First-principles data

compound	symmetry	theory	result
Ir2Ga5	#15	r²SCAN	field gradient Vzz (Ir) -11.6 ×10²¹ V/m²; field gradient's asymmetry (Ir) 0.57; quadrupole coupling size (Ir) 229 MHz; highest NQR line (Ir) 120 MHz
Au2RuCl6	C2/c	r²SCAN+rVV10	field gradient Vzz (Au) -29.1 ×10²¹ V/m²; field gradient's asymmetry (Au) 0.25; quadrupole coupling size (Au) 385 MHz; highest NQR line (Au) 194 MHz
Pt4Au5	#139	r²SCAN	field gradient Vzz (Pt) 1.18 ×10²¹ V/m²; field gradient's asymmetry (Pt) 0.55
Ba3LaRuIrO9	#186	r²SCAN	field gradient Vzz (Ir) 40.8 ×10²¹ V/m²; field gradient's asymmetry (Ir) 0.06; quadrupole coupling size (Ir) 805 MHz; highest NQR line (Ir) 403 MHz